Task: estimate the PET-MAD, on structures that it relaxed and DFT didn't result for the (0001) surface of Rh2AlGe2 (P-3m1) (remark: on (0001), next to Rh).
Answer: dissociative adsorption energy of H2 with fragments on neighboring sites, relaxed and evaluated with a machine-learned potential -0.16 eV

Task: estimate the r2SCAN+rVV10 result for Al2La2Ge3 (C2/m).
Answer: net spin moment 0.0 μ_B/atom

Task: estimate the DFT-HSE06 result for Ga4Ca3O9 (P-1).
Answer: calculated minimum direct band gap 4.72 eV, crystal density 4.06 g cm⁻³ and energy above the convex hull of competing phases 10 meV/atom

Task: estimate the DFT-r2SCAN result for the D022 titanium trialuminide(101) surface.
Answer: specific surface energy 1.9 J/m^2

Task: estimate the DFT-HSE06 result for CaWO4 (I41/a).
Answer: calculated minimum direct band gap 5.71 eV

Q: What does DFT-r2SCAN give for tau-boride Co21Nb2B6?
A: The mean atomic volume is 10 A^3/atom.

Task: estimate the r2SCAN+rVV10 result for SnAu2F8 (P-1).
Answer: crystal density 7.05 g cm⁻³, energy above the convex hull of competing phases 23 meV/atom and E_coh 3.41 eV atom⁻¹

Q: What does r2SCAN+rVV10 give for Mg2SnGeP4 (I-4)?
A: The splitting between the lowest and next conduction bands at the conduction band minimum is 0.22 eV, the minimum VB1–VB2 splitting over states near the VBM is 0.06 eV, the smallest principal effective mass of holes is 0.51 m₀, the mh* along the heaviest direction is 0.67 m₀, the absolute VBM offset between spin channels is 0.00 eV and the VB1–VB2 splitting at the VBM is 0.12 eV.

Q: What does DFT-r2SCAN give for Al2Se2S (Imm2)?
A: The enthalpy of formation is -1.1 eV atom⁻¹.

Q: What does r2SCAN+rVV10 give for the SnLiRbO2(001) surface (C2/m)?
A: The electron affinity (semilocal DFT) is 2.98 eV and the IE (semilocal DFT) is 5.31 eV.

Q: What does DFT-r2SCAN give for the (10-14) surface of VFe3Si2 (P-3m1)?
A: The workfunction is 4.7 eV.

Q: What does DFT-r2SCAN give for Bi4Ba3Li4 (Immm)?
A: The crystal density is 6.27 g cm⁻³, the energy above the convex hull of competing phases is -5 meV/atom, the E_coh is 2.91 eV atom⁻¹ and the density of states at the Fermi level is 0.13 per eV per atom.

Q: What does r2SCAN+rVV10 give for MoTa4S10 (Cmcm) (remark: the magnetic order is undecided)?
A: The net spin moment is 0.1 μ_B/atom.

Q: What does DFT-r2SCAN give for Ga2Co5Fe (I4/mmm)?
A: The elongation of the Wulff shape is 1, the flatness of the equilibrium crystal habit is 1, the weighted surface energy of the Wulff shape is 1.999 J/m^2, the nanoparticle formation energy (size 5 nm) is 0.052 eV atom⁻¹ and the degree of sphericity of the equilibrium crystal habit is 0.94.

Task: estimate the DFT-r2SCAN result for GaNb3C2 (P63/mmc).
Answer: A({0001})/A_total from the Wulff construction 15.7 %

Q: What does DFT-r2SCAN give for a neutral O vacancy defect in RuInO4 (P2/c) (at the O-rich extreme)?
A: The E_form is 3.4 eV.

Q: What does r2SCAN+rVV10 give for NbSe2Br2 (P-1)?
A: The exfoliation energy per unit area is 15.0 meV Å⁻².

Task: estimate the DFT-r2SCAN result for PtCeSi (I41md).
Answer: enthalpy of formation -1.2 eV atom⁻¹

Q: What does DFT-r2SCAN give for the CuAu-ordered In0.5Al0.5As(100) surface?
A: The specific surface energy is 0.7 J/m^2.

Task: estimate the DFT-HSE06 result for HgAg2GeTeS3 (Cm).
Answer: calculated minimum direct band gap 0.85 eV and calculated energy gap including spin-orbit interaction 0.77 eV

Q: What does derived from HSE06, and from the study of self-trapping (r2SCAN, with the carrier's self-interaction removed) give for TaBa3NaO6 (R-3c)?
A: The calculated band gap minus the self-trapped hole level depth is 3.01 eV.

Task: estimate the DFT-r2SCAN result for cubic double perovskite AlSr2SbO6.
Answer: depth of the in-gap state of the self-trapped hole 1.17 eV and self-trapping energy for holes 0.245 eV

Task: estimate the r2SCAN+rVV10 result for PbFCl-type barium fluoroiodide.
Answer: net spin moment 0.0 μ_B/atom

Task: estimate the r2SCAN+rVV10 result for the Cr2SiO8(0001) surface (P-3) (spin polarization neglected).
Answer: E_vac − E_VBM 8.9 eV